When InScLa(001) in P4/nmm (7.8 Å film) is calculated with MS-PBEl (remark: doubtful), the average DOS within approximately ±0.2 eV of the Fermi level is 1.361 states/eV per atom.